Simulation summary

## change from octahedral [Sb(OH)5(H2O)] (S = 0) to trigonal bipyramidal [Sb(OH)5] (S = 0) in aqueous medium, liquid water as the balancing species
LC-ωPBE-D3(BJ)/SMD//B3LYP-D4 with no outer waters results
remark: not checked against measurements
standard Gibbs energy change at 25 °C: 11.6 kJ mol⁻¹

## reaction Cu(Cp)* + H* → Cu* + CpH* on Cu(111)
rev-vdW-DF2 results
remark: this method missed its lab check; only an estimate, as no saddle converged
barrier height from the separately adsorbed reactants: 1.26 eV